First-principles data

## La$_4$SnSe$_3$ (I4/mmm)
HISS results
mean density of states in a window of roughly ±0.2 eV centred on E$_F$: 0.338 states/eV per atom

## Au4Zn (R-3m), (10-11) surface, 5.0 Å film
DFT-HSE06 results
remark: doubtful: it includes the strain energy of another functional's geometry
surface energy γ: 0.79 J/m^2

## Ba$_7$GaBi$_2$O$_2$ (001) surface (I4/mmm), film 14.4 angstroms in thickness
DFT-PBEsol results
mean density of states in a window of roughly ±0.2 eV centred on E$_F$: 0.605 states/eV per atom

## TlPS$_3$ (110) surface (Immm), film 15.4 angstroms in thickness
DFT-PBEsol results
conduction band minimum below the vacuum level: 4.06 eV

## Mn$_3$Fe$_3$Ni (R3m), neutral manganese-on-nickel antisite, calculated in a cell of 28 atoms
BEEF-vdW results
remark: doubtful: the cells may be in different spin or electronic states, so their differences needn't come from the stated change
mean density of states in a window of roughly ±0.4 eV centred on E$_F$: 1.241 states/eV per atom
electron spin polarization in an energy window around E$_F$: -18.34 %
net μ$_{spin}$ per cell: 42.15 μB

## ScVCr$_2$O$_6$ (R3), neutral hydrogen in an interstitial position, calculated in a cell of 40 atoms
BEEF-vdW results
calculated largest E$_g$ near the Fermi energy: 0.427 eV
calculated E$_{gap}$ (HOMO-LUMO): 0.000 eV

## YNi$_4$Ga$_2$Al (10-10) surface (R-3m), film 5.8 angstroms in thickness
DFT-HSE06 results
workfunction: 4.06 eV

## ScHfRuCo (110) surface (P4mm), film 8.9 angstroms in thickness
DFT-r2SCAN results
mean density of states in a window of roughly ±0.2 eV centred on E$_F$: 0.636 states/eV per atom
electron spin polarization in an energy window around E$_F$: -11.90 %
maximum spin magnetic moment on a single atom: 1.412 μB

## CdSnO3 (P21/m)
DFT-PBEsol results
Voigt–Reuss–Hill shear modulus: 31.82 GPa
E$_{Hill}$: 86.99 GPa
ν (Hill average): 0.367
polycrystalline P-wave velocity: 4.951 km s⁻¹
transverse sound velocity v$_t$ of the polycrystalline aggregate: 2.269 km s⁻¹
experiment: CdSnO3 (perovskite structure, Pnma): longitudinal speed of sound 6.33 km/s (polycrystal), transverse speed of sound 3.38 km/s (polycrystal)

## FeCo6P4 (P-6m2), neutral Co vacancy (4-fold site), 33-atom cell, from the pure elements
DFT-PBEsol results
remark: not the ground state
defect formation energy: 0.88 eV

## MoBiF$_6$ (R-3), neutral molybdenum-on-bismuth antisite, calculated in a cell of 32 atoms
DFT-r2SCAN results
net μ$_{spin}$ per cell: 15 μB
maximum spin magnetic moment on a single atom: 2.058 μB

## ordered Zr$_{0.4}$Ti$_{0.6}$N (Immm)
SG4 results
mean density of states in a window of roughly ±0.2 eV centred on E$_F$: 0.425 states/eV per atom